Calculated properties

* hexagonal Na$_{3}$Sr$_{3}$GaP$_{4}$ in P6$_{3}$mc: r²SCAN+rVV10 computed non-polar reference's band gap 0.51 eV
* rhombohedral Bi$_{2}$NiTiO$_{6}$ in R3: r²SCAN+U computed non-polar reference's band gap 2.93 eV